Formula	Space group	Case	Theory	Remark	Result
Ti2ZrPb3O9	Pm, no. 6	+0.75% biaxial strain in the (001) plane	DFT-PBEsol	-	theoretical band gap 2.00 eV
CuAu-ordered GaAlN2	P-4m2	-2% uniaxial strain along [001]	GW (G0W0@PBE)	-	theoretical smallest direct gap 4.396 eV
GaB3N2P2	Amm2, no. 38	at 4.5 GPa	PBE0	-	theoretical smallest direct gap 1.212 eV
Hg2ZnSTe2	P3m1	on the lattice of Cd2ZnSTe2	MACE-MPA-0+D3(BJ) (machine-learned potential)	-	shear modulus (Hill average) 7.93 GPa; Young's modulus (Hill average) 22.38 GPa; elastic constant C11 52.61 GPa; elastic constant C12 40.26 GPa; elastic constant C13 29.44 GPa; elastic constant C33 79.09 GPa
wurtzite aluminum phosphide	P6_3mc, no. 186	-	PET-OMAD-S (machine-learned potential)	-	lowest optical phonon at the zone centre (negative if imaginary) 92.41 cm⁻¹
ReV2TaS8	P2/m, no. 10	-	r2SCAN+D3(BJ)	-	volume 18.0 Å³/atom
MgIn2TiS6	R3	on the lattice of MgBi2TiS6	DFT-PBEsol	without LO-TO splitting	highest zone-center phonon 301 cm-1
ordered Ga0.875Al0.125Sb	P3m1, no. 156	-	DFT-PBEsol	-	volume 28.6 Å³/atom